* La$_{2}$P (I4/mmm): GGA-PBEsol D(E) averaged from about 0.2 eV below to about 0.2 eV above E$_{F}$ 1.255 states/eV per atom, polycrystalline shear modulus in the Voigt-Reuss-Hill approximation 35.61 GPa, Hill-averaged Young's modulus 90.49 GPa, elastic tensor component C$_{11}$ 107.2 GPa, elastic tensor component C$_{12}$ 39.78 GPa, elastic tensor component C$_{13}$ 42.15 GPa
* UAgP$_{2}$ (I4/mmm): r²SCAN D(E) averaged from about 0.2 eV below to about 0.2 eV above E$_{F}$ 0.785 states/eV per atom, spin polarisation in the vicinity of the Fermi level 73.86 %, largest on-site spin moment 1.927 μ_B
* RhCo2Ir2Al5 (P4/mmm), on the lattice of RhCo2Ni2Al5: HSE D(E) averaged from about 0.2 eV below to about 0.2 eV above E$_{F}$ 0.177 states/eV per atom, spin polarisation in the vicinity of the Fermi level 14.61 %, largest on-site spin moment 1.041 μ_B
* B11 TiAu (P4/nmm), +3% biaxial strain in the (110) plane: r²SCAN D(E) averaged from about 0.2 eV below to about 0.2 eV above E$_{F}$ 0.520 states/eV per atom, Fermi velocity averaged over the Fermi surface 4.187 10⁵ m/s, ΔE vs. the undeformed cell 25.34 meV atom⁻¹, avg. in-plane stress (+ = tension) 7.680 GPa
* Nb2Co3Al (P4/mmm), +4.5% biaxial strain in the (110) plane, other dimensions held: r²SCAN D(E) averaged from about 0.2 eV below to about 0.2 eV above E$_{F}$ 0.910 states/eV per atom, ΔE vs. the undeformed cell 67.50 meV atom⁻¹, avg. in-plane stress (+ = tension) 16.97 GPa
* TaMoCo$_{5}$Pt (P4/mmm), keeping the TaMoCo$_{5}$Ni lattice: r2SCAN+rVV10 D(E) averaged from about 0.2 eV below to about 0.2 eV above E$_{F}$ 0.327 states/eV per atom, spin polarisation in the vicinity of the Fermi level -45.76 %, largest on-site spin moment 0.532 μ_B
* Hf$_{4}$N$_{3}$ (C2/m), biaxially strained by -1% in the (001) plane: HSE D(E) averaged from about 0.2 eV below to about 0.2 eV above E$_{F}$ 0.292 states/eV per atom, ΔE vs. the undeformed cell 3.566 meV atom⁻¹, avg. in-plane stress (+ = tension) -4.448 GPa
* SnTe$_{2}$ (P6$_{3}$mc), +3% axial strain along [0001] at fixed cross-section: HSE06+D3(BJ) D(E) averaged from about 0.2 eV below to about 0.2 eV above E$_{F}$ 0.233 states/eV per atom
* HfFeCu$_{4}$ (F-43m): BLYP D(E) averaged from about 0.2 eV below to about 0.2 eV above E$_{F}$ 1.290 states/eV per atom, spin polarisation in the vicinity of the Fermi level -60.46 %, largest on-site spin moment 2.075 μ_B
* Ti3GaC (Pm-3m), -1.5% biaxial strain in the (001) plane: vdW-DF D(E) averaged from about 0.2 eV below to about 0.2 eV above E$_{F}$ 0.677 states/eV per atom, ΔE vs. the undeformed cell 6.851 meV atom⁻¹, avg. in-plane stress (+ = tension) -5.168 GPa
* MnFeGe (P6$_{3}$/mmc): DFT-LDA D(E) averaged from about 0.2 eV below to about 0.2 eV above E$_{F}$ 0.783 states/eV per atom, spin polarisation in the vicinity of the Fermi level 2.17 %, largest on-site spin moment 2.142 μ_B
* Cu$_{5}$Zn$_{4}$Sn (P4/mmm): r2SCAN+SOC D(E) averaged from about 0.2 eV below to about 0.2 eV above E$_{F}$ 0.262 states/eV per atom
* PuRu$_{3}$C (Pm-3m): GGA-PBEsol D(E) averaged from about 0.2 eV below to about 0.2 eV above E$_{F}$ 2.021 states/eV per atom, spin polarisation in the vicinity of the Fermi level 78.78 %, largest on-site spin moment 4.249 μ_B
* CoAu$_{3}$ (I4/mmm): DFT-LDA (remark: not the ground state) D(E) averaged from about 0.2 eV below to about 0.2 eV above E$_{F}$ 1.418 states/eV per atom, Fermi velocity averaged over the Fermi surface 2.174 10⁵ m/s, spin polarisation in the vicinity of the Fermi level -78.45 %, polycrystalline shear modulus in the Voigt-Reuss-Hill approximation 33.02 GPa, Hill-averaged Young's modulus 93.81 GPa, elastic tensor component C$_{11}$ 214.3 GPa
* TaMoNiAl (F-43m), +1.5% axial strain along [001] at fixed cross-section: GGA-PBEsol D(E) averaged from about 0.2 eV below to about 0.2 eV above E$_{F}$ 0.514 states/eV per atom, Fermi velocity averaged over the Fermi surface 2.317 10⁵ m/s, ΔE vs. the undeformed cell 2.636 meV atom⁻¹, stress along the uniaxial loading direction (positive for tension) 4.062 GPa
* SrNiCuZn (R3m): HSE12s D(E) averaged from about 0.2 eV below to about 0.2 eV above E$_{F}$ 0.383 states/eV per atom, Fermi velocity averaged over the Fermi surface 6.706 10⁵ m/s